When the (010) surface of titanium niobium oxide TiNbO4 in Cmmm, No. 65 (3.4 Å film) is calculated with DFT (PBE), the work function is 5.25 eV.

When the (11-20) surface of AuAgIn in R3m (4.7 Å film) is calculated with DFT-LDA, the work function is 4.68 eV.